Computed values

When monoclinic Pd2AuTe4 in C2/m is calculated with r2SCAN+rVV10, the ε″ (interband, 3 eV) is 6.8 and the ε″ (interband, 5 eV) is 6.3. We ran DFT (r2SCAN) on monoclinic Ca2NiSn2 in C2/m and found that its resistivity–mean free path product along the worst axis is 43.0 ×10⁻¹⁶ Ω m². We ran DFT (r2SCAN) on Sc2RhGa3 in P63/mmc and found that its ε″ (interband, 0.5 eV) is 49, its ε″ (interband, 0.75 eV) is 43, its ε″ (interband, 1 eV) is 34, its ε″ (interband, 1.25 eV) is 30, its ε″ (interband, 1.5 eV) is 32 and its ε″ (interband, 2 eV) is 23. We ran DFT (r2SCAN) on rhombohedral ordered Sc2RhIn0.5Ga0.5 in R-3m and found that its elastic constant C11 is 163 GPa, its elastic constant C12 is 88.6 GPa, its elastic constant C13 is 81.2 GPa, its elastic constant C33 is 170 GPa, its elastic constant C44 is 30.4 GPa and its elastic constant C14 is -7.2 GPa. We ran r2SCAN+rVV10 on trigonal BaYb2Sb2 in P-3m1 and found that its R at λ = 450 nm is 31 %, its R at λ = 550 nm is 30 %, its R at λ = 633 nm is 28 % and its R at λ = 650 nm is 27 %. We ran r2SCAN+SOC on KAlH4P4O14 in P-1 and found that its spin-splitting energy ΔE (VB) is 0.00 meV, its spin-splitting parameter α of the valence band is 0.00 eV Å, its SOC-induced conduction-band spin splitting is 0.00 meV and its conduction band spin splitting parameter αc is 0.00 eV Å. When Zr3Ni4Ge2Si2 in Immm is calculated with DFT (r2SCAN), the ε″ (interband, 3 eV) is 14 and the ε″ (interband, 5 eV) is 11. We ran DFT (r2SCAN) on tetragonal Zr4CuAl in I422 and found that its incompressibility is 109 GPa. We ran DFT (r2SCAN) on orthorhombic Sc6Co5 in Immm and found that its elastic constant C44 is 30.6 GPa, its elastic constant C55 is 69.1 GPa and its elastic constant C66 is 31.9 GPa. When orthorhombic CsCuHgF6 in Imma is calculated with DFT (r2SCAN), the number of electrons in occupied 5p states per Cs atom is 6.0, the DOS-weighted average of E − E_VBM over occupied Cs 5p states is -5.11 eV, the number of electrons in occupied 3d states per Cu atom is 8.7, the DOS-weighted average of E − E_VBM over occupied Cu 3d states is -3.81 eV, the number of electrons in occupied 5d states per Hg atom is 9.9 and the DOS-weighted average of E − E_VBM over occupied Hg 5d states is -3.93 eV. When monoclinic TlMnTiTe3 in P21/m is calculated with r2SCAN+rVV10, the atomic volume is 28.1 Å³ per atom. We ran DFT (r2SCAN) on Pt6Cu5P in C2/m and found that its Pt 5d PDOS at EF (states/eV/Pt atom) is 0.35, its Cu 3d PDOS at EF (states/eV/Cu atom) is 0.19 and its P 3p PDOS at EF (states/eV/P atom) is 0.30. We ran r2SCAN+rVV10 on cubic Ca3P2 in Ia-3 and found that its dNN(Ca–P) is 2.84 Å. When C7H15N3O5 in P21 is calculated with r2SCAN+rVV10 shifted to the HSE06 gap, the nb(589 nm) is 1.60, the refractive index (589 nm, 42° from c) is 1.61 and the n(589 nm) at 29° from the a axis is 1.65. We ran DFT (r2SCAN) on cubic TmBe13 in Fm-3c and found that its ΔHf is -0.20 eV atom⁻¹. We ran DFT (r2SCAN) on monoclinic Ag4Al7 in C2/m and found that its ħω_p (intraband, unscreened) is 6.70 eV, its lowest of the three principal unscreened plasma energies is 6.26 eV, its energy of the lowest plasmon mode is 13.88 eV, its negative of the ratio of the real to the imaginary part of the permittivity at 633 nm is 1.0, its solar absorptance of an opaque sample is 20 % and its luminous transmittance of a 10 nm thick film is 12 %. When cubic ScIr7 in Fm-3m is calculated with DFT (r2SCAN), the incompressibility is 323 GPa. When monoclinic LiMn2F6 in C2 is calculated with r2SCAN+SOC, the anisotropy constant K is 0.99 MJ/m³, the magnetic anisotropy energy (MAE) is 0.33 meV per magnetic atom, the μ₀H_K is 2.6 T, the dimensionless magnetic hardness (κ) is 1.15, the upper limit of the energy product is 187 kJ/m³ and the magnetization due to electron spin is 0.97 T. When orthorhombic Pt2Ga in Pmma is calculated with DFT (r2SCAN), the elastic constant C11 is 297 GPa, the elastic constant C12 is 172 GPa, the elastic constant C13 is 145 GPa, the elastic constant C22 is 303 GPa, the elastic constant C23 is 175 GPa and the elastic constant C33 is 319 GPa. We ran r2SCAN+rVV10 on trigonal BiNiTe in P3m1 and found that its number of electrons in occupied 6s states per Bi atom is 1.9, its band center ε_6s − EF of occupied Bi states is -10.94 eV, its number of electrons in occupied 6p states per Bi atom is 3.1, its band center ε_6p − EF of occupied Bi states is -3.00 eV, its number of electrons in occupied 3d states per Ni atom is 8.9 and its band center ε_3d − EF of occupied Ni states is -2.11 eV. We ran r2SCAN shifted to the HSE06 gap on CsHgF6 in C2/m and found that its long-wavelength index of refraction is 1.84, its electronic dielectric constant is 3.37, its real refractive index (589 nm) is 2.08, its Δn(λ → ∞) is 0.050, its 589 nm birefringence is 0.303 and its direct absorption edge (α = 1 μm⁻¹) is 1.71 eV. When InVBr3 in Pnma is calculated with r2SCAN+U+rVV10, the DOS-weighted average of E − E_VBM over occupied Br 4p states is -3.41 eV. When hexagonal ScRh6Sn4 in P-6m2 is calculated with DFT (r2SCAN), the ħω_p (intraband, unscreened) is 3.04 eV, the lowest of the three principal unscreened plasma energies is 2.88 eV, the energy of the lowest plasmon mode is 15.77 eV, the negative of the ratio of the real to the imaginary part of the permittivity at 633 nm is 0.09, the solar absorptance of an opaque sample is 44 % and the luminous transmittance of a 10 nm thick film is 28 %. When ZrI5 in P-1 is calculated with r2SCAN+rVV10, the average volume of zirconium atoms by Bader partitioning is 14.6 Å3 and the average volume of iodine atoms by Bader partitioning is 46.9 Å3.